Simulation summary

crystal	case	method	remark	result
clean (110) surface of GaAs	reaction HfCl4 → HfCl3* + Cl* (dissociative adsorption), 1.35 nm² surface cell	RPBE//r²SCAN+rVV10	r2SCAN+rVV10 missed its lab check on barriers	activation energy from the adsorbed state 0.34 eV; E$_{TS}$ relative to separated reactants 0.54 eV; backward barrier from an intermediate 0.04 eV; E$_{a}$,overall (largest energy increase from any state to a later one) 0.63 eV
amorphous Si2N2O with 1.7 NH2, 3.4 OH and 3.4 NH per nm²	reaction N-H* + Ru(tmm)(CO)3 → N-Ru(CO)3(tmm·H)* (Ru(tmm)(CO)3 = tricarbonyl(trimethylenemethane)ruthenium), 1.18 nm² cell	HSE06-D3(BJ)//r²SCAN+rVV10	r2SCAN+rVV10 missed its lab check on barriers; a lower path may exist; its edge-sharing tetrahedra may be unusually reactive; one patch of a glass that a learned potential made; the slab has a lower form	activation barrier from the adsorbed state 1.64 eV; E$_{TS}$ relative to the separated reactants 0.84 eV
fluorinated m-ZrO$_{2}$($\bar{1}$11) with 18.0 F/nm²	ligand transfer F* + Hhfac → hfac* + HF, which hands hfac to a top Zr atom (originally bonded to 5 F and 3 O), 1.33 nm² surface cell	RPBE//r²SCAN+rVV10	r2SCAN+rVV10 missed its lab check on barriers; a lower path may exist; the starting site has a lower form; the surface is metastable, as it has a lower form	activation energy from the adsorbed state 1.66 eV; transition state energy with respect to the separated reactants 2.14 eV; reverse barrier from the adsorbed products 0.07 eV
silanol-terminated alpha-quartz SiO$_{2}$ (0001) surface, 9.7 OH nm⁻², all geminal	etch step (*O)2Si(OH)2 + HF(g) + H2O(g) → (*O)SiF(OH)2 + *OH + H2O(g) (HF breaking the Si-O back bond, with H2O as the proton's relay), 1.44 nm² surface cell	RPBE//r²SCAN+rVV10	r2SCAN+rVV10 missed its lab check on barriers	activation energy from the adsorbed state 1.94 eV; transition state energy with respect to the separated reactants 1.37 eV; reverse barrier from the adsorbed products 0.67 eV